{"formula": "Tl2GeOS2", "sg": "P-1, No. 2", "xc": "r2SCAN+rVV10", "volume per atom [A^3/atom]": 24}
{"formula": "InGaAl2O6", "sg": "C2/c, No. 15", "xc": "r2SCAN", "average electron effective mass [m₀]": 0.36}
{"formula": "Zr6CuO", "sg": "P-1", "xc": "r2SCAN", "E_form [eV/atom]": -0.7}
{"formula": "SrLaC4", "sg": "C2/m, No. 12", "xc": "r2SCAN", "unscreened intraband plasma energy [eV]": 3.64, "lowest unscreened intraband plasma energy over electric-field directions [eV]": 2.65, "lowest plasmon energy [eV]": 2.14, "width Δ(ħω) of the transparency band above the plasmon [eV]": 0.40, "plasmonic figure of merit −ε′/ε″ at 633 nm": 0.87, "solar absorptance αs (opaque) [%]": 51}
{"formula": "PbBi3O7", "sg": "C222_1, No. 20", "xc": "r2SCAN", "volume per atom [A^3/atom]": 15}
{"formula": "SrRhAsO6", "sg": "P312", "xc": "r2SCAN", "average electron effective mass [m₀]": 14.00}
{"formula": "K2TlInI4", "sg": "P2/m, No. 10", "xc": "r2SCAN+rVV10 shifted to the HSE06 gap", "n∞": 2.05, "clamped-ion dielectric permittivity ε(∞)": 4.20, "refractive index at 589 nm": 2.15, "long-wavelength birefringence": 0.001, "Δn at 589 nm": 0.002, "Abbe value": 14}
{"formula": "NaAg2GaF8", "sg": "C2/m", "xc": "r2SCAN shifted to the HSE06 gap", "photon energy at which the direct absorption coefficient reaches 1 μm⁻¹ [eV]": 2.87, "theoretical absorption onset relative to the band gap [eV]": 0.03, "photon energy at which the direct absorption coefficient reaches 10 μm⁻¹ [eV]": 2.98, "α_dir(589 nm) [per μm]": 0.00, "ideal PCE at 0.5 μm absorber thickness (direct transitions only) [%]": 6.1}
{"formula": "Ca2MgNi3As4", "sg": "P-4m2, No. 115", "xc": "r2SCAN", "L*": 60, "CIELAB a*": 5, "CIELAB b*": -11, "CIELAB chroma C*": 12}
{"formula": "C18H16BrN", "sg": "P-1", "xc": "r2SCAN+rVV10", "C45 [GPa]": 1.7, "C46 [GPa]": -0.1, "C56 [GPa]": -0.4}
{"formula": "YScMgCo", "sg": "P4mm, No. 99", "xc": "r2SCAN", "unscreened plasma frequency [eV]": 3.35, "rms band velocity at the Fermi level [×10⁵ m/s]": 5.59, "ρ0 × λ [×10⁻¹⁶ Ω m²]": 25.6, "minimum plasma energy ħω_p [eV]": 2.41, "max. plasma freq. [eV]": 3.73, "product of resistivity and electron mean free path along the most favourable axis [×10⁻¹⁶ Ω m²]": 20.6}
{"formula": "Cr3RhS6", "sg": "R-3, No. 148", "xc": "r2SCAN", "net magnetic moment μ [μB/atom]": 0.3}